DFT results

We ran HISS+SOC on an ultrathin sheet of Hf2PtSe3Te3 and found that its valence band maximum below the vacuum level is 5.2 eV.
We ran r²SCAN+rVV10 on a (010)-oriented surface of potassium tetrafluoromanganate(III) (KMnF4) [No. 14] (11.5 Å thick) and found that its maximum atom-resolved spin moment is 3.413 μB.
When Co substituting for Pd in PdAu3 [P63/mmc] (1 in 6) is calculated with PBEsol (remark: doubtful), the substitution energy E_sub is 1.2 eV.
When Mg2Zn3S3O2 [P1] is calculated with SCAN+rVV10, the volume per atom is 16 A^3/atom.
When the (001) surface of AuSn3Sb [P21/c] (11.9 Å film) is calculated with BEEF-vdW (remark: doubtful: it includes the strain energy of another functional's geometry), the γ_surf is 0.3 J/m2.
We ran optB88-vdW on CrB-type ZrAl [No. 63] and found that its density of states N(E) averaged over approximately EF ± 0.4 eV is 0.867 states/eV per atom.
When Bi3SbTe6 [No. 11] is calculated with PBEsol, the separation of the closest pair of atoms is 2.863 Å.
We ran rMS-RPBEl on indium at the tin position in intermetallic CrRh2Sn [No. 139] (substituted fraction x = 1/8) and found that its density of states N(E) averaged over approximately EF ± 0.4 eV is 0.435 states/eV per atom, its net μ_spin per cell is 0.096 μB and its maximum atom-resolved spin moment is 2.923 μB.